{"compound": "NbVC2", "space_group": "P4/mmm", "system": "1 + 1 superlattice", "method": "WC", "N(E) within ~0.4 eV of EF [states/eV per atom]": 0.524}